Computed values

| crystal | system | theory | remark | result |
|---|---|---|---|---|
| P adsorbed on Ni/Si-terminated NiSi(111) | axes b < a < c, 1.3 P atoms/nm², most stable site | rev-vdW-DF2 | - | height of P above the clean surface's top atoms 0.67 Å; distance from P to the nearest Si 2.34 Å; distance from P to the nearest Ni 2.55 Å; Bader charge of P -0.79 e |
| interstitial In in amorphous TaN | seeded in the largest open-volume sites and relaxed, site-averaged | RPBE on r2SCAN geometries | the same calculation in r2SCAN missed its lab check; a learned potential made the glass; single hops understate the barrier to diffusion | barrier of the easiest single hop 3.21 eV; solution energy at the easiest hop's saddle (against bulk In) 5.24 eV |
| a-Ta2O5 (4.7 OH/nm²) | reaction MoCl5 → MoCl4* + Cl* at a full inhibitor layer of acetylacetone (enol) (bound by Hacac + OH* → C5H7O2* + H2O; 3.1 per nm²), 1.27 nm² supercell, gas pressure 10 Pa | transition-state theory on optB88-vdW//r2SCAN+rVV10 | not checked against measurements; from a constrained structure, not a true saddle; one patch of a glass that a learned potential made; other bonds change too; the slab has a lower form; with estimated vibrations | Arrhenius activation energy of the reaction from the adsorbed state (400 °C) 0.63 eV; log10 of the rate constant of the reaction from the adsorbed state in s⁻¹ (400 °C) 8.5; log10 of the forward rate per site in s⁻¹, ignoring the reverse reaction (400 °C) 3.2 |
| a free-standing (001) film of 6 cation layers cut from polar orthorhombic (Pca21) ZrO2 | polar axis c, 1×2 cell, with 2 × (OH⁻ added on the positive face and H⁺ added on the negative face), doped with 1 Ge for Zr per 53 Å² cell, dopants in the outermost cation layer at the polarization's positive face | one-shot HSE06 on r2SCAN+rVV10 orbitals and geometries | the same calculation in r2SCAN+rVV10 missed its lab check | segregation energy from the film's middle (negative if favorable) -1.046 eV per Ge |